Computed values

We ran SCAN+rVV10 on Pb2CdI6 in P-31m and found that its harmonic mean of the directional hole effective masses is 0.683 m₀.